First-principles data

orthorhombic copper aluminum titanium sulfide (CuAlTiS₄) [Imma, orthorhombic], neutral Ti interstitial, 28-atom cell, μi = μi(pure element)
functional: LDA
remark: doubtful: it includes the strain energy of another functional's geometry
defect formation enthalpy ΔHf: -1.33 eV

triclinic Y₅TeSe₅ [P1̄, triclinic], neutral Kr at an interstitial site, 33-atom cell, μi = μi(pure element)
functional: PBEsol
defect formation enthalpy ΔHf: 2.27 eV